HSE06 predicts that Sr on Al's site in Ga3AlP4 (space group P-43m) (an ordered alloy) has a Sr–P nearest-neighbour bond length for charge +1 of 2.78 Å, a distance of the Sr atom from the lattice site, charge +1 of 0.62 Å, a Sr–P nearest-neighbour bond length for charge 0 of 2.77 Å, a distance of the Sr atom from the lattice site, charge 0 of 0.47 Å, a Sr–P nearest-neighbour bond length for charge -1 of 2.75 Å and a distance of the Sr atom from the lattice site, charge -1 of 0.11 Å.